First-principles data

1. clean TiN (100) facet, reaction MoO2(acac)2 → MoO2(acac)* + acac* (MoO2(acac)2 = bis(acetylacetonato)dioxomolybdenum), 1.78 nm² cell, gas at 10 Pa: transition-state theory on rev-vdW-DF2//r²SCAN+rVV10 (remark: this method missed its lab check on sticking probabilities; a higher saddle may lie on the way; crowded by its periodic images; the adsorbed molecule has a nearly broken bond; the product can fall back, so it assumes a further step that takes 1 s; the saddle may be that of another motion) log10 of net reaction events per site per second at 150 °C, disregarding competing reactions -5.6, log10 of net reaction events per site per second at 250 °C, disregarding competing reactions -4.4, log10 of net reaction events per site per second at 350 °C, disregarding competing reactions -3.6, log10 of net reaction events per site per second at 450 °C, disregarding competing reactions -3.1
2. (110)-oriented W with a (2×1) superstructure of O in threefold hollows (one O per two surface W atoms), reaction Hf(NMe2)4 → C8H23HfN4* + H* (by C-H scission, on the surface's metal atoms; Hf(NMe2)4 = tetrakis(dimethylamido)hafnium) at a full inhibitor layer of aniline (bound by aniline → C6H6N* + ½ H2; 3.5 per nm²), less one molecule per cell,, 1.70 nm² cell, gas at 10 Pa: transition-state theory on optB88-vdW//r²SCAN+rVV10 (remark: not checked against measurements; a product has no bond to the surface, and might desorb; with estimated vibrations) log10 kr (reverse reaction, kr in s⁻¹) at 250 °C 11.3
3. methylated amorphous SiO2 as a model for SiOCH, with 2.8 Si–CH3 nm⁻² and 1.4 OH nm⁻², reaction O-H* + CoCp(CO)2 → O-Co(CO)2* + CpH (CoCp(CO)2 = dicarbonyl(cyclopentadienyl)cobalt) at a full inhibitor layer of acetic acid (bound by AcOH + OH* → C2H3O2* + H2O; 0.7 per nm²), 1.45 nm² cell: r²SCAN+rVV10 (remark: one patch of a glass that a learned potential made; the slab may have a lower form) transition-state H–C distance (reacting atoms) 1.32 Å, transition-state Co–O distance (reacting atoms) 2.01 Å, transition-state O–H distance (reacting atoms) 1.31 Å, shortest of the 5 reacting Co–C distances at the transition state 1.99 Å, transition-state Co···C separation, maximum of 5 reacting pairs 2.73 Å
4. amorphous Al2O3 film surface with an areal OH density of 7.2/nm², reaction O-H* + InMe3 → O-InMe2* + CH4 (InMe3 = trimethylindium) at a full inhibitor layer of (dimethylamino)trimethylsilane (bound by SiMe3(NMe2) + H* → SiC3H9* + C2H7N; 2.7 per nm²), less one molecule per cell,, 1.11 nm² cell, gas at 10 Pa: transition-state theory on r²SCAN+rVV10 (remark: not checked against measurements; one patch of a glass that a learned potential made; the slab has a lower form; with estimated vibrations) log10 of net reaction events per site per second at 150 °C, disregarding competing reactions 3.2, log10 of net reaction events per site per second at 250 °C, disregarding competing reactions 2.2, log10 of net reaction events per site per second at 350 °C, disregarding competing reactions 1.5
5. amorphous HfO2 film surface with an areal OH density of 6.7/nm², reaction O-H* + Hf(OtBu)4 → O-Hf(OtBu)3* + tBuOH (Hf(OtBu)4 = tetrakis(tert-butoxo)hafnium) at a full inhibitor layer of (dimethylamino)trimethylsilane (bound by SiMe3(NMe2) + H* → SiC3H9* + C2H7N; 2.5 per nm²), 1.19 nm² cell: ωB97M-V//r²SCAN+rVV10 (remark: not checked against measurements; a surface atom is drawn up, over an unknown barrier; an unconfirmed saddle; crowded by its periodic images; one patch of a glass that a learned potential made; the top may be a constrained point on the way into the layer) energy barrier with respect to the adsorbed state 1.48 eV
6. clean Ru(0001) surface, reaction Ir(MeCp)(chd) → Ir(chd)* + MeCp* (Ir(MeCp)(chd) = (1,3-cyclohexadiene)(methylcyclopentadienyl)iridium), 1.01 nm² cell, gas at 10 Pa: transition-state theory on rev-vdW-DF2//r²SCAN+rVV10 (remark: this method missed its lab check on sticking probabilities; a higher saddle may lie on the way; crowded by its periodic images; the adsorbed molecule has a nearly broken bond) Arrhenius activation energy for reaction from the adsorbed state (250 °C) 0.27 eV, log10 of the first-order rate constant for reaction of the adsorbed species, in s⁻¹, at 250 °C 11.7
7. non-crystalline Si3N4 with 4.3 surface NH2 and 4.3 surface NH per square nanometer, tetrakis(dimethylamido)hafnium adsorbed on a full inhibitor layer of octylphosphonic acid (bound by OctPO3H2 + NH2* → PC8H18O3* + NH3; 4.3 per nm²), less one molecule per cell,, 1.16 nm² cell: r²SCAN+rVV10 (remark: one patch of a glass that a learned potential made; the reference layer relaxed to a lower form; the slab has a lower form) d(Hf_mol···H_inh), shortest 3.38 Å, height of the precursor Hf atom above the topmost heavy atom of the undisturbed layer 2.6 Å, Bader charge of the adsorbate 0.02 e
8. bare NiAl(110), reaction [C4H9S]* + Hf(NMe2)4 → NMe2* + [C4H9S]Hf(NMe2)3 (Hf(NMe2)4 = tetrakis(dimethylamido)hafnium) at a full inhibitor layer of butanethiol (bound by BuSH → C4H9S* + ½ H2; 6.5 per nm²), 0.92 nm² cell, gas at 10 Pa: transition-state theory on rev-vdW-DF2//r²SCAN+rVV10 (remark: not checked against measurements; a higher saddle may lie on the way; a surface atom is drawn up, over an unknown barrier; an inhibitor lifts off the surface, over an unknown barrier; from a constrained structure, not a true saddle; includes a rearrangement of the surface; the products lie above the transition state; the top may be a constrained point on the way into the layer; with estimated vibrations) log10 kr (reverse reaction, kr in s⁻¹) at 250 °C 11.7, lg of the reactive collision probability at the surface at 250 °C -26.1